Computed values

Calculations on an isolated neutral Rh–Re atom pair (spin-polarized (unrestricted), lowest state found) with scalar-relativistic PBE0 (remark: unlike r2SCAN's) yield a number of excess majority-spin electrons at a distance of 1.8 Å of 2.

With scalar-relativistic ωB97M-V, we obtain for an isolated neutral Cu–Tc atom pair (spin-polarized (unrestricted), lowest state found) (remark: unlike r2SCAN's) a number of excess majority-spin electrons at a distance of 0.35 Å of 0.00, a number of excess majority-spin electrons at a distance of 0.5 Å of 0.00, a number of excess majority-spin electrons at a distance of 1.5 Å of 2 and a number of excess majority-spin electrons at a distance of 2.2 Å of 4.

Calculations on an isolated neutral Ni–Os atom pair (spin-polarized (unrestricted), lowest state found) with scalar-relativistic CCSD(T) (remark: unlike r2SCAN's) yield a number of excess majority-spin electrons at a distance of 1.5 Å of 2.

With scalar-relativistic r²SCAN, we obtain for an isolated pair of neutral Y and Zr atoms (lowest electronic state found, spin-unrestricted) a number of excess majority-spin electrons at a distance of 0.7 Å of 1, a number of excess majority-spin electrons at a distance of 0.8 Å of 1, a number of excess majority-spin electrons at a distance of 0.9 Å of 1, a number of excess majority-spin electrons at a distance of 1 Å of 3, a number of excess majority-spin electrons at a distance of 1.1 Å of 1 and a number of excess majority-spin electrons at a distance of 1.2 Å of 3.

With scalar-relativistic r²SCAN, we obtain for an isolated neutral Cl–Ag atom pair (spin-polarized (unrestricted), lowest state found) a number of excess majority-spin electrons at a distance of 1.2 Å of 0.00, a number of excess majority-spin electrons at a distance of 1.3 Å of 0.00, a number of excess majority-spin electrons at a distance of 1.4 Å of 0.00, a number of excess majority-spin electrons at a distance of 1.5 Å of 0.00, a number of excess majority-spin electrons at a distance of 1.6 Å of 0.00 and a number of excess majority-spin electrons at a distance of 1.8 Å of 0.00.

Calculations on an isolated neutral Sc–Ga atom pair (spin-polarized (unrestricted), lowest state found) with scalar-relativistic r²SCAN yield a number of excess majority-spin electrons at a distance of 0.2 Å of 2, a number of excess majority-spin electrons at a distance of 0.25 Å of 4, a number of excess majority-spin electrons at a distance of 0.35 Å of 2, a number of excess majority-spin electrons at a distance of 0.4 Å of 2, a number of excess majority-spin electrons at a distance of 0.45 Å of 2 and a number of excess majority-spin electrons at a distance of 0.5 Å of 2.

With scalar-relativistic LDA, we obtain for an isolated neutral C–Re atom pair (spin-polarized (unrestricted), lowest state found) (remark: unlike r2SCAN's) a number of excess majority-spin electrons at a distance of 0.8 Å of 1.

With scalar-relativistic r²SCAN, we obtain for an isolated neutral Co–Br atom pair (spin-polarized (unrestricted), lowest state found) a number of excess majority-spin electrons at a distance of 1.2 Å of 2, a number of excess majority-spin electrons at a distance of 1.3 Å of 2, a number of excess majority-spin electrons at a distance of 1.4 Å of 2, a number of excess majority-spin electrons at a distance of 1.5 Å of 2, a number of excess majority-spin electrons at a distance of 1.6 Å of 2 and a number of excess majority-spin electrons at a distance of 1.8 Å of 2.

Calculations on an isolated neutral Y–Sn atom pair (spin-polarized (unrestricted), lowest state found) with scalar-relativistic Hartree-Fock (remark: unlike r2SCAN's) yield a number of excess majority-spin electrons at a distance of 0.8 Å of 3, a number of excess majority-spin electrons at a distance of 2.4 Å of 3 and a number of excess majority-spin electrons at a distance of 2.6 Å of 3.

With scalar-relativistic MP2, we obtain for an isolated neutral Sc–Pb atom pair (spin-polarized (unrestricted), lowest state found) (remark: unlike r2SCAN's) a number of excess majority-spin electrons at a distance of 0.45 Å of 1, a number of excess majority-spin electrons at a distance of 2.4 Å of 3 and a number of excess majority-spin electrons at a distance of 2.6 Å of 3.

Calculations on an isolated pair of neutral Ne and Zr atoms (lowest electronic state found, spin-unrestricted) with scalar-relativistic PBE0 (remark: unlike r2SCAN's) yield a number of excess majority-spin electrons at a distance of 1.1 Å of 2, a number of excess majority-spin electrons at a distance of 1.2 Å of 2, a number of excess majority-spin electrons at a distance of 1.3 Å of 2, a number of excess majority-spin electrons at a distance of 1.4 Å of 2, a number of excess majority-spin electrons at a distance of 1.5 Å of 2 and a number of excess majority-spin electrons at a distance of 2 Å of 2.

With scalar-relativistic Hartree-Fock, we obtain for an isolated pair of neutral Si and Ir atoms (lowest electronic state found, spin-unrestricted) (remark: unlike r2SCAN's) a number of excess majority-spin electrons at a distance of 0.25 Å of 3, a number of excess majority-spin electrons at a distance of 0.5 Å of 3 and a number of excess majority-spin electrons at a distance of 1 Å of 3.

With scalar-relativistic r²SCAN, we obtain for an isolated neutral Na–Cu atom pair (spin-polarized (unrestricted), lowest state found) a number of excess majority-spin electrons at a distance of 1.3 Å of 0.00, a number of excess majority-spin electrons at a distance of 1.4 Å of 0.00, a number of excess majority-spin electrons at a distance of 1.5 Å of 0.00, a number of excess majority-spin electrons at a distance of 1.6 Å of 0.00, a number of excess majority-spin electrons at a distance of 1.8 Å of 0.00 and a number of excess majority-spin electrons at a distance of 2 Å of 0.00.

With scalar-relativistic PBE0, we obtain for an isolated pair of neutral Kr and Rh atoms (lowest electronic state found, spin-unrestricted) (remark: unlike r2SCAN's) a number of excess majority-spin electrons at a distance of 0.35 Å of 3 and a number of excess majority-spin electrons at a distance of 2.6 Å of 1.

With scalar-relativistic Hartree-Fock, we obtain for an isolated neutral Zn–Cs atom pair (spin-polarized (unrestricted), lowest state found) (remark: unlike r2SCAN's) a number of excess majority-spin electrons at a distance of 1.3 Å of 3, a number of excess majority-spin electrons at a distance of 1.4 Å of 3, a number of excess majority-spin electrons at a distance of 1.5 Å of 3 and a number of excess majority-spin electrons at a distance of 1.6 Å of 3.

Calculations on an isolated pair of neutral N and Mg atoms (lowest electronic state found, spin-unrestricted) with scalar-relativistic MP2 (remark: unlike r2SCAN's) yield a number of excess majority-spin electrons at a distance of 1.8 Å of 3.

With scalar-relativistic r²SCAN, we obtain for an isolated pair of neutral Br and Rh atoms (lowest electronic state found, spin-unrestricted) (remark: spin-contaminated, so the true ground state's may differ) a number of excess majority-spin electrons at a distance of 0.3 Å of 0.00.

With scalar-relativistic Hartree-Fock, we obtain for an isolated pair of neutral H and B atoms (lowest electronic state found, spin-unrestricted) (remark: unlike r2SCAN's) a number of excess majority-spin electrons at a distance of 0.25 Å of 2, a number of excess majority-spin electrons at a distance of 0.5 Å of 2, a number of excess majority-spin electrons at a distance of 0.6 Å of 2 and a number of excess majority-spin electrons at a distance of 0.7 Å of 2.

With scalar-relativistic r²SCAN, we obtain for an isolated pair of neutral N and Y atoms (lowest electronic state found, spin-unrestricted) a number of excess majority-spin electrons at a distance of 0.15 Å of 2, a number of excess majority-spin electrons at a distance of 0.2 Å of 2, a number of excess majority-spin electrons at a distance of 0.25 Å of 4, a number of excess majority-spin electrons at a distance of 0.3 Å of 2, a number of excess majority-spin electrons at a distance of 0.35 Å of 2 and a number of excess majority-spin electrons at a distance of 0.4 Å of 2.

With scalar-relativistic Hartree-Fock, we obtain for an isolated pair of neutral Co and Tc atoms (lowest electronic state found, spin-unrestricted) (remark: unlike r2SCAN's) a number of excess majority-spin electrons at a distance of 1 Å of 4, a number of excess majority-spin electrons at a distance of 1.1 Å of 0.00, a number of excess majority-spin electrons at a distance of 1.5 Å of 2, a number of excess majority-spin electrons at a distance of 1.6 Å of 6, a number of excess majority-spin electrons at a distance of 1.8 Å of 6 and a number of excess majority-spin electrons at a distance of 2 Å of 8.

Calculations on an isolated neutral Ne–In atom pair (spin-polarized (unrestricted), lowest state found) with scalar-relativistic r²SCAN yield a number of excess majority-spin electrons at a distance of 1.1 Å of 1, a number of excess majority-spin electrons at a distance of 1.2 Å of 1, a number of excess majority-spin electrons at a distance of 1.3 Å of 1, a number of excess majority-spin electrons at a distance of 1.4 Å of 1, a number of excess majority-spin electrons at a distance of 1.5 Å of 1 and a number of excess majority-spin electrons at a distance of 1.6 Å of 1.

With scalar-relativistic LDA, we obtain for an isolated neutral Sr–Lu atom pair (spin-polarized (unrestricted), lowest state found) (remark: unlike r2SCAN's) a number of excess majority-spin electrons at a distance of 0.5 Å of 1, a number of excess majority-spin electrons at a distance of 0.6 Å of 1 and a number of excess majority-spin electrons at a distance of 0.7 Å of 1.

With scalar-relativistic ωB97M-V, we obtain for an isolated pair of neutral Br and La atoms (lowest electronic state found, spin-unrestricted) (remark: unlike r2SCAN's) a number of excess majority-spin electrons at a distance of 2 Å of 0.00, a number of excess majority-spin electrons at a distance of 2.2 Å of 0.00 and a number of excess majority-spin electrons at a distance of 2.4 Å of 0.00.

Calculations on an isolated neutral Li–Y atom pair (spin-polarized (unrestricted), lowest state found) with scalar-relativistic Hartree-Fock (remark: unlike r2SCAN's) yield a number of excess majority-spin electrons at a distance of 0.45 Å of 4.